At the r2SCAN level, HfNi2P2 in P-3m1 shows an imaginary part of the interband dielectric function at 3 eV of 13 and an imaginary part of the interband dielectric function at 5 eV of 9.9. At the r2SCAN level, orthorhombic CrMnTi in Imma shows a number of electrons in occupied 3d states per Ti atom of 2.9, an occupied Ti 3d band center relative to the Fermi level of -1.67 eV, a number of electrons in occupied 3d states per Cr atom of 5.3, an occupied Cr 3d band center relative to the Fermi level of -2.06 eV, a number of electrons in occupied 3d states per Mn atom of 5.8 and an occupied Mn 3d band center relative to the Fermi level of -2.35 eV. According to r2SCAN, orthorhombic RuScZr2 in Immm has a V/N of 20.4 Å^3/atom. According to r2SCAN, monoclinic AgAl6Zn2 in C2/c has a L* value of 95, a CIELAB a* of 0.00, a b* (CIELAB color) of 0.00 and a CIELAB chroma C* of 0.00.